Calculated properties

Formula & System & Theory & Remark & Result \\
\hline
V_S–H pair near the amorphous HfO$_2$/1L MoS$_2$ heterointerface & distance to interface 1 = 1.5 Å, in 1L-MoS$_2$ & HSE06+D3(BJ) & one site in one model & total spin moment in charge state -2 1 Bohr magnetons; minimum bond length at the H atom (H–Mo bond), charge state -2 1.861 angstrom; IAO atomic charge of H for the defect in charge state -2 -0.17 e; maximum on-site spin moment from Hirshfeld partitioning, on Mo, charge state -2 0.69 Bohr magnetons \\
a-In$_2$O$_3$ & O atom (bonded to 3 In; 3.16 Å from the defect) at interstitial H (charge -1; as H on metal; nearest metals In at 1.9 Å, In at 2.8 Å, In at 2.8 Å, In at 3.1 Å and In at 3.5 Å) & HSE06 on r²SCAN geometries & such values missed their lab check; a learned potential made the glass; usually not the lowest form at this charge & ¹⁷O quadrupolar coupling constant C_Q 5.73 MHz \\